Simulation summary

[HISS] C on O's site near the interface of amorphous HfO2 on amorphous In3GaZn2O8, 6.4 Å into the amorphous In3GaZn2O8 from interface 2 (remark: one site in one model; one charge is only metastable; includes a wider rearrangement of the stack; the same calculation in HSE06 missed its lab check): thermodynamic transition level ε(+6/+5) relative to the valence band maximum of amorphous In₃GaZn₂O₈ = 4.73 eV